r²SCAN+D3(BJ) predicts that SiO₂ (silica) [I4₁/amd] (+1% axial strain in the [100] direction) has an average high-frequency dielectric constant of 1.819 and a n∞ (orientational average) of 1.349. Measurements on unstrained SiO2 (amorphous) find an electronic permittivity of 2.1. Measurements on unstrained SiO2 (quartz, P3121) find a refractive index of 1.553 (at 589.3 nm, 293 K).
PET-MAD-S 1.6 (machine-learned potential) gives PdSrBr₆ [R-3m] a lowest zone-center optical phonon frequency (negative if imaginary) of -28.87 cm⁻¹.
r²SCAN predicts that H6InGaN2F6 [Cm] (+2% biaxial strain in the (001) plane, other dimensions held) (remark: doubtful) has a harmonic mean of the directional hole effective masses of 4.391 mₑ.
PBEsol gives PbV₄C₂As [P-6m2] (cell parameters taken from V₄GaC₂As) a mean density of states in a window of roughly ±0.2 eV centred on EF of 0.573 states/eV per atom, a Voigt–Reuss–Hill shear modulus of 129.5 GPa, a VRH Young's modulus of 335.0 GPa, an elastic modulus C11 of 428.2 GPa, an elastic modulus C12 of 178.2 GPa and an elastic modulus C13 of 202.1 GPa.